First-principles data

DFT-r2SCAN predicts that an O atom (bonded to 1 In and 3 Zn; 3.65 Å from the defect) at an O vacancy (charge +2; the missing O was bonded to 2 In and 2 Zn; nearest metals Zn at 2.3 Å, Zn at 2.3 Å, In at 2.7 Å, In at 3.0 Å and Zn at 3.0 Å) in amorphous oxide of In and Zn in the atomic ratio 1:2 (remark: such values missed their lab check; a learned potential made the glass) has a quadrupole coupling C_Q of ¹⁷O of -2.62 MHz and a field-gradient asymmetry η of 0.29. DFT-r2SCAN predicts that an O atom (bonded to 3 Ga; 3.64 Å from the defect) at interstitial H (charge -1; as a hydroxyl; nearest metals Ga at 2.4 Å, Ga at 2.5 Å, Ga at 2.6 Å, Ga at 3.1 Å and Ga at 3.2 Å) in amorphous Ga-Zn oxide (Ga:Zn = 5:1) (remark: such values missed their lab check; a learned potential made the glass; metals trap two of the electrons; includes a lasting rearrangement of the glass) has a quadrupole coupling C_Q of ¹⁷O of 7.05 MHz and a field-gradient asymmetry η of 0.18.